Within TPSS, monoclinic Sc2TiNbO7 (Cm, #8) (remark: doubtful: a missing or small moment may come from starting with too little spin, or none) is found to have a N(E) within ~0.4 eV of EF of 0.337 states/eV per atom.
Mg2PtAg (P4/mmm) was studied in PBEsol, where its formation energy per atom equals -0.5 eV per atom.